First-principles data

Crystal; Symmetry; Case; Functional; Remark; Result; lab value
ScWN3; #26; -; PET-MAD-S 1.6 (machine-learned potential); -; "Voigt–Reuss–Hill shear modulus 66.45 GPa; E_VRH 176.3 GPa; ν_H 0.327; longitudinal sound velocity v_l (polycrystalline) 5.826 km/s; transverse acoustic velocity v_T in polycrystalline form 2.956 km/s; θ_D from the mean sound velocity 432.9 K"; -
GaBAs2; R3m; -; LDA; doubtful: it includes the strain energy of another functional's geometry; E_form 0.02 eV per atom; -
chalcopyrite copper gallium diselenide; #122; -; r²SCAN0; -; calculated smallest direct gap 2.226 eV; band gap = 1.68 eV (bulk)
ordered Ba0.5Sr0.5AgO4; #1; at the lattice parameters of BaSrCu2O8; GW (G0W0 from r²SCAN); -; calculated band gap 2.05 eV; -
GeSiC; P-3m1; -3.6% biaxial strain in the (0001) plane; r²SCAN+rVV10; -; out-of-plane strain normal to (0001) 0.568 %; -
Zr2V2C3; R3m; -; r2SCAN; -; volume 12.3 Å³ per atom; -
CCl4; C2/c; at 8 GPa; r²SCAN+D3(BJ)-ATM; -; volume 17.9 Å³ per atom; -
Co2Se; #63; -; LDA; -; calculated band gap 0.00 eV; -
UIr3B2; #191; -; PBEsol; -; "density of states N(E) averaged over approximately E_F ± 0.2 eV 1.153 states/eV per atom; electron spin polarization in an energy window around E_F 74.86 %; maximum spin magnetic moment on a single atom 1.821 μB"; -
BaLaCuS2Se; Cmcm; +3% biaxial strain in the (100) plane; r2SCAN; -; "strain energy per atom 11.77 meV/atom; ⟨σ_∥⟩ (tension positive) 2.318 GPa"; -
Hf2ZrSn2Te10; #164; -; optB88-vdW; -; density of states N(E) averaged over approximately E_F ± 0.4 eV 0.348 states/eV per atom; -
zirconium monosulfide; #129; under uniaxial strain of -2% in the [100] direction; LDA; -; "density of states N(E) averaged over approximately E_F ± 0.2 eV 0.697 states/eV per atom; average Fermi velocity 4.424 10⁵ m/s"; -
Sr2Pt3LiAs4; P-4m2; -; r2SCAN; -; volume 20.0 Å³ per atom; -
carbon disulfide; #136; -; r²SCAN+rVV10+SOC; doubtful; average electron effective mass 1.14 m_0; -
Ta2FeCo2; #71; -; SevenNet-l3i5 (machine-learned potential); -; bulk modulus 203 GPa; -
Zr2InN; #160; -; SG4; -; volume 17.1 Å³ per atom; -
CaB2F8; P-3m1; -; r²SCAN0; -; calculated band gap 11.59 eV; -
beta-silicon nitride; -; under uniaxial strain of -2.4% in the [0001] direction; GFN1-xTB (tight binding); -; "directionally averaged hole effective mass (harmonic mean) 1.784 m_0; strain energy per atom 6.866 meV/atom; σ (uniaxial, tension positive) -8.159 GPa"; -
BaRhIrSn2; #129; -; LDA; doubtful: it includes the strain energy of another functional's geometry; E_form -0.52 eV per atom; -
Ni3Cu; #59; -; r2SCAN; -; net magnetization 0.46 μ_B/atom; -
ordered In0.75Al0.25Sb0.75P0.25; #156; -; r²SCAN+D3(BJ); doubtful: it includes the strain energy of another functional's geometry; E_form -0.20 eV per atom; -
CdZn2SeTe2; #156; uniaxial [11-20] strain of +1.5%, laterally clamped; TPSSh; -; calculated band gap 0.88 eV; -
YGe2; #141; at the lattice parameters of YSi2; GAM; -; density of states N(E) averaged over approximately E_F ± 0.2 eV 0.360 states/eV per atom; -
Co3Ni2; R-3m; -; EAM (force field); -; lowest optical phonon frequency at Γ (imaginary shown as negative) 78.23 cm^-1; -
NbMnPd6; #123; -; PBEsol; -; "density 11.13 g/cc; ⟨d_NN⟩ 2.738 Å; lattice parameter a 5.504 Å; unit cell dimension c 3.874 Å; Nb-site bond length averaged over the 12 nearest neighbours 2.741 Å"; -
LiMgPtPb; #216; -; MACE-MPA-0 (machine-learned potential); -; E_form -0.48 eV per atom; -
Ru4LiGaGe2; #123; -; vdW-DF3-opt2; -; calculated band gap 0.00 eV; -
Ba6HfTi3O14; Amm2; -; r2SCAN; -; average electron effective mass 0.72 m_0; -
La2Zn5In3; #115; -; PBEsol; -; bulk modulus 71 GPa; -
In5Ga2NSb6; R3m; -; HSE06; -; calculated band gap 0.00 eV; -
Zr2Ti2Ag; #65; -; PBEsol; -; bulk modulus 109 GPa; -
La3SeO3; R-3; -; r2SCAN; -; E_form -3.34 eV per atom; -